compound	method	result
GaP with 3×10¹⁵ cm⁻³ Mg at +0.6% strain	effective-mass theory with HSE06 parameters and dopant level	dopant ionisation energy 43.5 meV; rms radial extent 2.55 nm
InP:Zn ([Zn] = 9×10¹⁴ cm⁻³, ε = +0.53%)	effective-mass theory with HSE06 parameters and dopant level	dopant ionisation energy 36.7 meV; rms radial extent 2.73 nm
GaAs:Ge ([Ge] = 1.5×10¹⁴ cm⁻³, ε = +0.4%)	VASP (r²SCAN)	dopant ionisation energy 26.9 meV; rms radial extent 3.61 nm; carrier freeze-out temperature 46.3 K
boron-doped silicon (3×10¹⁴ cm⁻³) at a strain of −0.55%	effective-mass theory with HSE06 parameters and dopant level	dopant ionisation energy 37.3 meV; rms radial extent 2.89 nm
GaAs with 1×10¹³ cm⁻³ Si at +0.3% strain	VASP (PBEsol)	dopant ionisation energy 22.6 meV; rms radial extent 4.32 nm; carrier freeze-out temperature 30.9 K
+0.6%-strained Si containing 5×10¹⁶ Ga atoms/cm³	VASP (r²SCAN)	dopant ionisation energy 39.3 meV; rms radial extent 2.68 nm; carrier freeze-out temperature 143 K
−0.25%-strained Si containing 3×10¹⁶ Al atoms/cm³	VASP (r²SCAN)	dopant ionisation energy 43.3 meV; rms radial extent 2.60 nm; carrier freeze-out temperature 128 K
InP containing 2×10¹³ Mg atoms/cm³ and strained by +0.5%	effective-mass theory with HSE06 parameters and dopant level	dopant ionisation energy 31.7 meV; rms radial extent 3.12 nm